DFT results

VSn2PtS8, 2D slab, isotropic in-plane strain of +1.6% | PBEsol | electronic DOS in a window of about ±0.2 eV centered on the Fermi energy 0.256 states/eV per atom | spin polarization near the Fermi level 99.10 % | largest on-site spin moment 1.155 μB | E_strained − E_unstrained 5.198 meV atom⁻¹ | mean normal membrane stress (tension positive) 1.345 N/m
In2GaAlSb4 (P3m1) | TPSS | electronic DOS in a window of about ±0.2 eV centered on the Fermi energy 0.024 states/eV per atom